Computed values

At the HSE06 on r2SCAN geometries level, an O atom (bonded to 2 Ga and 1 Zn; 3.28 Å from the defect) at an O vacancy holding two H (charge +2; as one H on metal and a hydroxyl; the missing O was bonded to 2 Ga and 1 Zn; nearest metals Ga at 1.8 Å, Ga at 1.9 Å, Zn at 3.2 Å, Ga at 3.4 Å and Ga at 3.5 Å) in a-GaZnO (Ga:Zn = 2:1) (remark: such values missed their lab check; a learned potential made the glass) shows a ¹⁷O quadrupolar coupling constant C_Q of 5.66 MHz.

At the r2SCAN-D4//ωB97X-D3(BJ) level, the Al(CH3)3···NH2 pre-reaction complex for gas-phase abstraction leading to Al(CH2)(CH3)2 + NH3 (doublet) (remark: not checked against measurements) shows an enthalpy at 298 K with respect to the infinitely separated reactants of -140.5 kJ mol⁻¹.

At the RPBE on rescaled rev-vdW-DF2 geometries level, I in place of one Si atom 2.6 Å below the Si/Ti-terminated Ti5Si3(0001) surface (remark: the same calculation in rev-vdW-DF2 missed its lab check on pure metals) shows an I_Si defect formation energy with chemical potentials fixed by gas-phase HI minus ½ H2 for I and the elemental solid for Si of 3.01 eV.

According to HSE06 ΔSCF on r2SCAN+rVV10 geometries, a C atom (in a molecule with no bond to the surface; bonded to O and Co; one of 2 alike) of intact adsorbed CoCp(CO)2 on hydroxylated α-Al2O3(0001) (15.3 bridging OH/nm²) (coverage 0.73 per nm²) (remark: its lab check passed, but had no case like this; less sure, as electrons probably drifted into a level that the hole pulls down) has a C 1s core-level binding energy (CLBE, from the surface's pre-adsorption vacuum level, aligned to one measured peak) of 292.51 eV.

At the r²SCAN level, a Co_Zr center in Pb2ZrTiO6 (lead zirconate titanate 50/50) in #160 (remark: this charge state isn't settled) shows a local magnetic moment on the Co atom in charge state +1, within its PAW sphere of 1.20 μB, a local magnetic moment on the Co atom in charge state 0, within its PAW sphere of 0.82 μB, a local magnetic moment on the Co atom in charge state -2, within its PAW sphere of 2.63 μB and a local magnetic moment on the Co atom in charge state -3, within its PAW sphere of 2.13 μB.

At the optB88-vdW//rev-vdW-DF2 level, the reaction Ru(CH2CHCH2)2(cod)* → Ru(CH2CHCH2)(cod)* + CH2CHCH2* on Ru(0001) precovered with 7.5 O per nm² (1.59 nm² cell, cod: 1,5-cyclooctadiene) (remark: the same calculation in rev-vdW-DF2 missed its lab check on clean surfaces' barriers; the saddle is mainly another motion than the bond's breaking; the clean surface's value is doubtful) shows a change in apparent activation energy relative to the clean surface, both measured from the gas phase of 0.50 eV.

According to r2SCAN ΔSCF on r2SCAN+rVV10 geometries, an O atom (in C12H14O3Y; bonded to O and C; one of 2 alike) of the adsorbed product of the step O-Y(MeCp)2* + O3 → O-Y(MeCp)(MeCpO3)* (earlier: Y(MeCp)3 binds at O-H and loses MeCp as MeCpH) on silanol-terminated SiO2 (α-cristobalite, (101) face) with 4.9 single ≡Si–OH sites per nm² (coverage 0.61 per nm²) (remark: not checked against measurements; the product may have lower forms) has an initial-state O 1s CLS vs O bonded to O in O3(g) of -1.16 eV.

At the r2SCAN+rVV10 level, the reaction O-H* + ZrCp(NMe2)3 → O-Zr(C5H5)(NMe2)2* + HNMe2 (first ligand exchange) on Si(100)-(2×1):OH,H (1 OH + 1 H per dimer, all OH on one side of the row) (1.18 nm² cell) (remark: the saddle may be that of another motion) shows a zero-point correction to the activation barrier (from an intermediate) of 0.01 eV and a ΔZPE (separated reactants → transition state) of 0.09 eV.

At the rev-vdW-DF2//r2SCAN+rVV10 level, ZrCl4 adsorbed on GaN(0001) with 3/4 ML Cl (three Cl per four top Ga atoms) (coverage 0.95 per nm², intact) (remark: not checked against measurements; the slab has an unscreened polarization field; a bond of the surface opens) shows an energy of adsorption, negative when adsorption is favorable of -0.22 eV.

According to G0W0@ωB97X-D3(BJ)//ωB97X-D3(BJ), gaseous SiH2F(NsBu2) (name: (di-sec-butylamino)fluorosilane) (remark: not checked against measurements) has a BE of occupied level 22 (levels counted from the highest, degeneracies grouped) of 20.8 eV, a BE of occupied level 23 (levels counted from the highest, degeneracies grouped) of 21.2 eV, a BE of occupied level 24 (levels counted from the highest, degeneracies grouped) of 23.3 eV, a BE of occupied level 25 (levels counted from the highest, degeneracies grouped) of 24.3 eV, a BE of occupied level 26 (levels counted from the highest, degeneracies grouped) of 25.4 eV and a BE of occupied level 27 (levels counted from the highest, degeneracies grouped) of 28.0 eV.

At the r2SCAN+rVV10 level, monolayer SnSSe on monolayer SnS2, Se-Sn-S from the bottom, in AbC BcA stacking (sites lettered from the bottom, anions in capitals, strained to a common lattice) (remark: not checked against measurements) shows a total energy relative to the AbC AbC-stacked bilayer of 9.69 meV per unit cell, a perpendicular distance between facing atomic planes of neighbouring layers of 3.199 Å, a ΔV (top vacuum − bottom vacuum) of -278.8 mV, an interlayer shear mode of rigid layers of 15.0 1/cm, an ω_LBM (rigid layers) of 29.6 1/cm and a net number of electrons transferred per unit area from the lower layer to the upper layer of -0.90 ×10¹² cm⁻².

According to r2SCAN on HSE06 geometries, the In_Hf–C_O center in monoclinic hafnium(IV) oxide (charge 0, spin 1/2, on the O site with 3 Hf at a mean 2.08 Å, about C1 symmetry, nucleus: O with 2 Hf at 1.98 to 2.05 Å and 1 In at 2.16 Å, 2.78 Å from the atom with the most spin) has a nuclear quadrupole coupling constant of ¹⁷O of -0.92 MHz and a Voronoi atomic spin population ρ of 0.019 electrons.

At the LAK ΔSCF on r2SCAN geometries level, an O atom (of a hydroxyl; neighbours Zn at 2.09 Å (which has 5 O), In at 2.20 Å (6 O), In at 2.29 Å (5 O); H at 0.969 Å; 0.97 Å from the defect) at interstitial H (charge -1; as a hydroxyl; nearest metals Zn at 2.5 Å, In at 2.6 Å, In at 2.8 Å, In at 2.9 Å and In at 3.3 Å) in amorphous mixed oxide of indium, gallium and zinc in the atomic proportions 10:1:1 (remark: a learned potential made the glass; it may ionize in a larger cell; metals trap two of the electrons, and in HSE06 such forms are almost never as stable as charge +1; without the cell's charged background, about 0.2 eV higher per unit of positive charge) shows a ΔBE(O 1s) relative to the O mean in the defect-free film of 1.55 eV.

According to r2SCAN+rVV10, the reaction O-H* + AlMe2(OiPr) → O-AlMe(OiPr)* + CH4 (first ligand exchange) on hydroxylated anatase TiO2(001), with 4.7 terminal OH per nm² (1.28 nm² cell) (remark: this method missed its lab check on barriers; a barrierless path may exist) has an E_a (relative to the adsorbed state) of 0.73 eV, a TS energy vs. separated reactants of -1.61 eV and a reverse activation barrier measured from the adsorbed final state of 1.63 eV.

According to rev-vdW-DF2, the elementary step Si3H8* → SiH3SiHSiH3* + H* on the Si termination of tetragonal MoSi2(112) at 6.5 nm⁻² Br precoverage (1.24 nm² cell) (remark: this method missed its lab check on clean surfaces' barriers; the layer has a lower arrangement that the search missed; the surface itself rearranges; the layer rearranges into a higher form than its reference, and a lower one may exist) has an apparent activation barrier, referenced to the gas-phase reactant of 0.81 eV and a change in apparent activation energy relative to the clean surface, both measured from the gas phase of 0.98 eV.

At the LDA on r2SCAN+rVV10 geometries level, a shorted metal-ferroelectric-metal structure of Pca2_1 HfO2(001) with Mo(110) as top and bottom electrodes (8 cation planes thick, bcc Mo strained to fit the film, abrupt single-domain model, polarization counted from cubic fluorite, with 1/2 O removed and 1/2 N added for each outermost cation at its top interface, polarized toward the top interface) (remark: not checked against measurements; includes any change in the interface's reconstruction) shows an energy change from the stoichiometric interface (relative to O2 and N2 at 0 K, uncorrected) of 2.02 eV per O replaced.

At the r2SCAN ΔSCF on r2SCAN+rVV10 geometries level, a C atom (bonded to 2 F and 2 C; C-F 1.31 to 1.42 Å, C-C 1.57 Å) of intact adsorbed octafluorocyclobutane on bare β-Si3N4(0001) (coverage 0.67 per nm²) (remark: its lab check passed, but had no case like this; the surface is metastable, as it has a lower form; at best metastable, as a reacted form is lower; less sure, as electrons probably drifted into a level that the hole pulls down) shows a C 1s core-level binding energy (CLBE, from the surface's pre-adsorption vacuum level, aligned to one measured peak) of 296.57 eV.

At the r2SCAN+rVV10 level, the etch step (*Ge)2(*GeH)Ge(OH) + H2O(g) + NH3(g) → (*Ge)2Ge(OH)2 + *GeH2 + NH3(g) (H2O breaking the Ge-Ge dimer bond, with NH3 as the proton's relay) on Ge(100)-(2×1), with one H on each dimer atom (1.28 nm² cell) (remark: other bonds change too; the saddle covers only part of the step) shows a ΔZPE‡ (relative to the adsorbed state) of -0.13 eV and a ΔZPE (separated reactants → TS) of 0.03 eV.

At the ωB97M-V/C-PCM//B3LYP-D4 level, the aqueous reaction H2O + H16GeOSi9 (SMILES [OH][Ge]12[SiH2][SiH]3[SiH2][SiH]([SiH2][SiH]([SiH2]3)[SiH2]1)[SiH2]2) → H18GeO2Si9 (SMILES [OH][Ge]1([OH])[SiH2][SiH]2[SiH2][SiH]([SiH3])[SiH2][SiH]([SiH2]2)[SiH2]1) (undissociated molecules at 1 mol/L in pure water, no explicit solvent) (remark: checked against only a few measurements) shows a free energy of reaction ΔG_r (T = 25 °C) of 13.1 kJ mol⁻¹.

At the BEEF-vdW on rev-vdW-DF2 geometries level, an ordered monolayer of the amine C4H11N (R-NH2 → RNH2*, R = butyl) on bare m-ZrO2(001) surface (3.73 molecules per nm², 1 per cell) (remark: not checked against measurements; the surface may rebuild to a lower form) shows an energy change per molecule on reaction of the gas with the uncoated surface (negative if energy is released) of -1.24 eV.

At the PBE0-D3(BJ)//ωB97X-D3(BJ) level, the gas-phase protolysis Rh(CH2CHCH2)3 + PH3 → Rh(CH2CHCH2)2(PH2) + CH3CHCH2 (remark: the same calculation in ωB97M-V missed its lab check on transition metals' reaction enthalpies) shows a Δ_rH(298 K) of -21.1 kJ mol⁻¹.

At the r2SCAN+rVV10 level, a surface Si atom (bonded to Si and 2 Ge, and to Cl of the adsorbate; 0.7 Å below the adsorbate-free surface's top heavy atom) beside intact adsorbed SiMe3Cl on clean Si0.5Ge0.5(100)-p(2×2) with buckled dimers (coverage 0.82 per nm²) (remark: one random arrangement of the alloy; at best metastable, as a reacted form is lower) shows a length of the Si–Si bond of 2.36 Å, a smallest bonded Si–Ge distance of 2.40 Å, a Si-Ge bond length (max) of 2.51 Å and a Si–Cl(ads) bond length of 2.48 Å.

At the DD-PBE0 on HSE06 geometries level, a Mo_Si center in zinc-blende carborundum (3C polytype, charge +1, spin 1/2, about D2d symmetry, nucleus: Mo with 4 C at 1.98 Å, part of the defect and with the most spin) (remark: not checked against measurements) shows a ⁹⁵Mo nuclear quadrupole coupling constant of -5.33 MHz.

At the r²SCAN level, a Ga atom (bonded to 4 O; 3.25 Å from the defect) at interstitial H (charge -1; as a hydroxyl; nearest metals Ga at 2.5 Å, Ga at 2.5 Å, Ga at 2.5 Å, Zn at 2.6 Å and Ga at 3.2 Å) in a-GaZnO (Ga:Zn = 5:1) (remark: not checked against measurements; a learned potential made the glass; metals trap two of the electrons; without the cell's charged background, about 0.2 eV higher per unit of positive charge; with the core hole its sign may differ) shows a Ga 1s BE shift (initial state only) vs. mean Ga BE of the defect-free film of -0.26 eV and a Ga 1s binding energy shift without final-state effects, relative to the same atom in the absence of the defect of -0.05 eV.

According to harmonic transition-state theory on RPBE//rev-vdW-DF2, the reaction CHC* + O* → C2* + OH* on the Ir(100) surface has a log10 of the forward reaction rate per site in s⁻¹ at unit coverages and 200 °C of 0.6, a log10 of the forward reaction rate per site in s⁻¹ at unit coverages and 300 °C of 2.8, a log10 of the forward reaction rate per site in s⁻¹ at unit coverages and 400 °C of 4.3 and a log10 of the backward rate constant in site⁻¹ s⁻¹ at 300 °C and unit coverages of 9.3.

According to r²SCAN, the substitutional-interstitial Rh-H pair (Rh on the Cu site) in Cu (copper) in #225 (108-site supercell, 1.73 Å apart, sharing 4 host neighbours, H beside 5 Cu) has a d_min(H-Cu) of 1.86 Å.

At the optB88-vdW on rev-vdW-DF2 geometries level, an ordered monolayer of the phosphonic acid C18H39O3P (R-PO(OH)2 → RPO3* + H2, R = octadecyl) on pristine Ag(111) (3.97 molecules per nm², 2 per cell) (remark: this kind of calculation missed its lab check; such changes were mostly too negative; noisy by about 0.05 eV) shows a Φ_coated − Φ_uncoated of 0.45 eV.

At the PBE0-D3(BJ)/SMD//B3LYP-D4 level, the wet-etch step in which water cleaves the Zr-O bond of Zr(OSiH3)2(OH)-OSiH3 (cluster model of Zr silicate) (3 further explicit waters, in pure water, hydrolysis) (remark: this method missed its lab check; the metal has fewer neighbors than in many solids, so may react far more easily than its film; the metal may hold too few waters; ωB97M-V's barriers on metals are below measured ones; forms with a further bridge, which can be much lower, were left out) shows an effective activation Gibbs energy at 25 °C (maximum rise above the lowest preceding minimum, reactants included) of 42.2 kJ mol⁻¹ and a log10 of the per-bond transition state theory rate in s⁻¹ at 25 °C in pure H2O of 5.4.

At the ωB97M-V//ωB97X-D3(BJ) level, the dissociation of Mn(CF3)(CO)4⁺ into Mn(CO)4 and CF3⁺ in the gas phase (remark: not checked against measurements; far from the other functionals; a ground state's spin is unsure) shows a 0 K dissociation energy of 3.68 eV.

At the HSE06 on r2SCAN geometries level, an O atom (bonded to 1 In and 2 Ga; 2.84 Å from the defect) at interstitial H (charge -1; as H on metal; nearest metals In at 1.7 Å, In at 2.3 Å, Ga at 3.0 Å, In at 3.1 Å and Ga at 3.1 Å) in amorphous In-Ga oxide (In:Ga = 1:2) (remark: such values missed their lab check; a learned potential made the glass; usually not the lowest form at this charge) shows a ¹⁷O quadrupolar coupling constant C_Q of 5.32 MHz.

According to r²SCAN, a Fe_Ge center in argutite (germanium(IV) oxide) (in its lowest form at each charge) (remark: not checked against measurements) has a charge-state -1 relaxation volume, Fermi level pinned to the valence band edge of 4.9 Å³ and a relaxation volume at charge -1, Fermi level at the bottom of the conduction band of -3.3 Å³.

According to PBEsol ΔSCF on HSE06 geometries, a Si atom (bonded to 4 O at 1.57 to 1.73 Å; 2.2 Å from the defect's centre; 1.5 Å into the amorphous SiO2 from the interface) at an O vacancy (charge +2; 3.1 Å into the amorphous SiO2 from the interface) in a stack of amorphous SiO2 with an amorphous ZrO2 overlayer (remark: atoms' shifts narrowly missed their lab check; one small model of the interface; the frozen core made Si's shifts 12% too large in test molecules) has a screening part of the defect-induced Si 2p core-level shift (same atom, with vs. without the defect) of -0.02 eV.